1. ScTeCl, two-dimensional crystal, uniaxial Δa/a0 = +1%, with a the shortest lattice vector: DFT (LDA) ionization potential (IP) 7.0 eV
2. tetragonal FePd6Ag in P4/mmm: PW91 electronic DOS in a window of about ±0.2 eV centered on the Fermi energy 1.023 states/eV per atom, spin polarization P close to the Fermi level -28.28 %, maximum local spin moment 3.342 μ_B
3. trigonal ordered AlSe0.75S0.25 in P3m1: PBE+D3(BJ) (remark: doubtful) average volume per atom 24 A^3/atom
4. trigonal TiSiC2 in P3m1: AM05 directional harmonic mean hole mass ⟨1/mh*⟩⁻¹ 1.223 mₑ